Calculated properties

r2SCAN gives tetragonal TaMo4 (I4/mmm, tetragonal) a density ρ of 11.67 g/cm³, a decomposition energy (negative if stable) of -2 meV per atom, an atomisation energy per atom of 6.21 eV/atom and an electronic density of states at the Fermi level N(E_F) of 0.37 per eV per atom.